Computed values

gas-phase protonolysis of the Rh–Cp bond in CpRh(C2H4)2 by CH3SH, giving Rh(C2H4)2(CH3S) + CpH; PBE0-D3(BJ)//ωB97X-D3(BJ) (remark: the same calculation in ωB97M-V missed its lab check on transition metals' reaction enthalpies); heat of reaction ΔH at 298 K: 111.3 kJ mol⁻¹